Simulation summary

substitutional Al at a Si dangling-bond site back-bonded to three N atoms near the SiO2/Si3N4 interface, 2.0 angstroms inside the Si3N4 (amorphous) from interface 1 by HISS (remark: one site in one model; the same calculation in HSE06 missed its lab check) -> E(0/-1) − EV, with EV of amorphous Si3N4 3.74 eV